Simulation summary

LDA run on GeAs2Te4 (R-3m), +1.2% biaxial strain in the (0001) plane finished: lowest optical phonon at the zone centre (negative if imaginary) = -53.71 cm⁻¹
PET-OMAD-S (machine-learned potential) run on ZnCdSeTe (I212121), at 8 gigapascals finished: lowest optical phonon at the zone centre (negative if imaginary) = 13.63 cm⁻¹
GGA-PBEsol run on Cd3Be2Se2Te3 (Imm2), at 2 gigapascals finished: lowest optical phonon at the zone centre (negative if imaginary) = 20.58 cm⁻¹
r²SCAN run on Cs3KSe2 (P-4m2) finished: lowest optical phonon at the zone centre (negative if imaginary) = 38.85 cm⁻¹, mean lattice thermal conductivity at 300 K = 0.532 W/(m K), lattice thermal conductivity across the c axis at 300 K = 0.553 W/(m K), lattice thermal conductivity along the c axis at 300 K = 0.489 W/(m K), mean lattice thermal conductivity at 300 K with a single isotope of each element = 0.532 W/(m K)
HSE06 run on PbCdF6 (R-3), (0001) plane strained biaxially by -1.5% (remark: doubtful: it relaxed to a cell whose proportions differ from the given one's by over 8%) finished: lowest optical phonon at the zone centre (negative if imaginary) = 76.68 cm⁻¹
r2SCAN+rVV10 run on VTiS2Te2 (P-6m2), constrained to the TiMoS2Te2 lattice finished: lowest optical phonon at the zone centre (negative if imaginary) = 27.92 cm⁻¹
GGA-PBEsol run on B2PAs (P-4m2) finished: lowest optical phonon at the zone centre (negative if imaginary) = 245.2 cm⁻¹, mean lattice thermal conductivity at 300 K = 407.5 W/(m K), lattice thermal conductivity across the c axis at 300 K = 437.1 W/(m K), lattice thermal conductivity along the c axis at 300 K = 348.4 W/(m K), mean lattice thermal conductivity at 300 K with a single isotope of each element = 438.9 W/(m K)
MACE-MPA-0 (machine-learned potential) run on Al3CuPd2 (P-3m1) finished: lowest optical phonon at the zone centre (negative if imaginary) = 79.12 cm⁻¹
HSE06 run on MoPAs (Cmc21) finished: lowest optical phonon at the zone centre (negative if imaginary) = 152.4 cm⁻¹
LDA run on zinc diphosphide (ZnP2) (P-3m1), constrained to the HgP2 lattice (remark: doubtful: it relaxed to a cell whose proportions differ from the given one's by over 8%) finished: lowest optical phonon at the zone centre (negative if imaginary) = -68.78 cm⁻¹
HSE06 run on Cd2Be3S3Se2 (R3m) finished: lowest optical phonon at the zone centre (negative if imaginary) = 33.52 cm⁻¹
GGA-PBEsol run on Cr2NbC2 (R-3m), under uniaxial strain of +1.5% in the [1-100] direction, other dimensions fixed finished: lowest optical phonon at the zone centre (negative if imaginary) = 143.0 cm⁻¹